Simulation summary

| compound | case | functional | remark | average distance between the defect Si atom and 4 neighboring N atoms [Å] | total spin moment m_spin [μB] |
|---|---|---|---|---|---|
| gallium nitride | cadmium replacing gallium complexed with silicon replacing gallium (Cd_{Ga}–Si_{Ga}), charge 0, C1 symmetry | r2SCAN | the defect has a further local mode, which wasn't calculated | 1.772 | 0 |